* NaZr₂N₃ (C2/m), (131)-oriented surface: r²SCAN surface energy γ 1.08 J m⁻²
* LiCuGa2O4 (Pc), (011) surface: r²SCAN (remark: may be polar) surface energy γ 1.11 J m⁻²
* NbSi (Cmcm), (101)-oriented surface: r²SCAN surface energy γ 1.44 J m⁻²
* ZrVIr (Amm2), (013)-oriented surface: r²SCAN surface energy γ 2.70 J m⁻²
* Pt₄Cu₂ZnAl (P4/mmm), (001)-oriented surface: r²SCAN surface energy γ 1.89 J m⁻²
* Ba₃Cu₂Se₂F₄ (I4/mmm), (103)-oriented surface: r²SCAN surface energy γ 0.43 J m⁻²
* La6Rh5 (P-31m), (11-20) surface: DFT-LDA surface energy γ 1.08 J m⁻²
* Ca₂MgSc₂HfO₈ (P2₁/c), (001)-oriented surface: r²SCAN surface energy γ 1.36 J m⁻²
* Sc₅Se₂S₆ (P4₃32), (210)-oriented surface: r2SCAN+rVV10 (remark: perhaps lowered by a distortion) surface energy γ 0.61 J m⁻²
* Cs₂Li₂CuGaSe₄ (C222), (131)-oriented surface: r²SCAN (remark: may be polar) surface energy γ 0.31 J m⁻²
* YSc₂In₃Se₆ (P6₃/mcm), (0001)-oriented surface: r2SCAN+rVV10 surface energy γ 0.24 J m⁻²
* MnFe₃Ga (P2₁/m), (102̄)-oriented surface: r²SCAN surface energy γ 1.98 J m⁻²